Calculated properties

CuSb2U [P4/nmm, #129], Pd dopant on a Cu site, 1-in-8 replacement / PBEsol / lattice constant a: 4.289 Å / lattice constant c: 9.355 Å / mean distance from the doped site to its 4 nearest neighbours: 2.716 Å / change in volume per atom: 0.400 %
AgBr4CsCuLi [C2, #5] / LDA (remark: doubtful: it includes the strain energy of another functional's geometry) / energy of mixing from CsLiCu2Br4 and CsLiAg2Br4 in the I222 structure: 1.209 meV/atom
Ag2AlInSc4 [R-3m, #166], neutral Sc vacancy defect (next to 4 Ag, 1 Al, 3 In and 6 Sc), 32-atom host supercell, chemical potentials taken from the elemental phases / MACE-MPA-0 (machine-learned potential) / formation energy: 1.86 eV
SiGe [Imm2], neutral Ge vacancy (next to 2 Ge and 2 Si), 32-atom cell, Ge-rich / SCAN (remark: doubtful: it includes the strain energy of another functional's geometry) / formation energy: 3.21 eV
AuCIrY2 [P4/mmm, #123], Ni dopant on an Au site, 25% Ni doping / HSE06 / density of states within about 0.4 eV of the Fermi level: 0.295 states/eV per atom
CsMnTe2 [P-1, #2], neutral Te vacancy defect (3-fold site), 32-atom host supercell, chemical potentials taken from the elemental phases / PBEsol / formation energy: 1.67 eV
BeTe4Zn3 [P-43m, #215], Se dopant on a Te site, 1-in-16 replacement / PBEsol / substitution energy: -0.49 eV
AgGeSc [P-6m2, #187], Al dopant on a Ge site, 1-in-12 replacement / HSE06 / substitution energy: 0.15 eV
(110) magnesium germanium nitride surface [I-42d, #122], film thickness 8.3 Å / HSE06 / ionization energy: 6.09 eV
Y3MoO6 [R-3], W substituting for Mo (site 2 of 2), 1 in 4 / r2SCAN (remark: doubtful: the cells may be in different spin or electronic states, so their differences needn't come from the stated change) / net spin moment of the cell: 6 μB
CdSTe2Zn2 [I-4m2, #119] / r2SCAN+D3(BJ)-ATM / mean electron effective mass: 0.13 m_e
(110) AgCu2 surface [I4/mmm, #139], film thickness 3.8 Å / r2SCAN / density of states within about 0.2 eV of the Fermi level: 0.312 states/eV per atom
(10-11) Bi3Mn2 surface [R-3c, #167], film thickness 8.5 Å / MACE-MPA-0 (machine-learned potential) / surface energy: 0.68 J/m2
(100) Pb3S4SeSn2 surface [I4mm, #107], film thickness 8.3 Å / PBEsol / calculated band gap: 0.81 eV
HfPd2Cu [Pmmn] / PBEsol / formation energy: -0.64 eV/atom
Au5In3 [Cmcm, #63], Zn dopant on an In site (7-fold site), 1-in-12 replacement / HSE06 / density of states within about 0.4 eV of the Fermi level: 0.269 states/eV per atom
AuBiLa [P63/mmc, #194], Pd dopant on an Au site, 1-in-12 replacement / r2SCAN / lattice constant a: 4.771 Å / lattice constant c: 17.38 Å / mean distance from the doped site to its 7 nearest neighbours: 2.984 Å / change in volume per atom: -0.360 %
HKO [P21/c, #14], Na dopant on a K site, 1-in-24 replacement / DD-RSH-CAM (remark: doubtful: the cells may differ in a second way, such as a distortion that only some of them made, so their differences needn't come from the stated change) / calculated widest gap near the Fermi level: 8.429 eV / calculated gap between filled and empty levels: 8.429 eV
(100) BFeY surface [P4/nmm, #129], film thickness 7.0 Å / HSE06 / net magnetic moment: 0.76 μB/atom
CdHg2PbS6Zn2 [P1, #1] / HSE06@PBE / calculated band gap: 1.53 eV
(001) Hf5Ir6Mg surface [Immm, #71], film thickness 13.0 Å / HSEsol / calculated band gap: 0.00 eV
LiRhGa2 [Fm-3m], neutral Li-on-Rh antisite, 64-atom cell, from the pure elements / r2SCAN+rVV10+SOC (remark: doubtful) / formation energy: 1.43 eV
(100) CaRhSb2 surface [P4/nmm, #129], film thickness 10.8 Å / HSE12 / calculated band gap: 0.00 eV
A15 chromium metal, substitutional Mg (14-fold site), 1-in-32 replacement / PBEsol / density of states within about 0.4 eV of the Fermi level: 0.840 states/eV per atom
(10-11) hexagonal magnesium diboride surface, film thickness 8.5 Å / PBEsol / surface energy: 2.02 J/m2
(010) AlC4Nb2Ti surface [C2/m, #12], film thickness 4.6 Å / PBEsol / work function: 4.33 eV
SiTc [P213, #198], Al dopant on a Si site, 1-in-16 replacement / r2SCAN / density of states within about 0.4 eV of the Fermi level: 0.665 states/eV per atom
Ge4Ni6Sc [P-6m2, #187], Bi dopant on a Ge site (9-fold site), 1-in-12 replacement / r2SCAN (remark: doubtful: the average over energy may be far from the value at the Fermi level itself, and can even change the other way) / density of states within about 0.4 eV of the Fermi level: 0.509 states/eV per atom
Ge3Si11C2 [P1] / HSE06 / density of states within about 0.4 eV of the Fermi level: 0.052 states/eV per atom
CoNi3Al4 [C2/m], Cu substituting for Co, 1 in 4 / r2SCAN / density of states within about 0.4 eV of the Fermi level: 0.381 states/eV per atom / spin polarisation near the Fermi level: -11.47 % / net spin moment of the cell: 3.872 μB / largest spin moment on one atom: 1.155 μB
InSb [P3m1] / r2SCAN / lattice constant a: 4.623 Å / lattice constant c: 7.608 Å
Mo2Ru4CuAl [R-3m], (11-20) surface, 6.4 Å film / r2SCAN+D3(BJ)+SOC / calculated band gap: 0.00 eV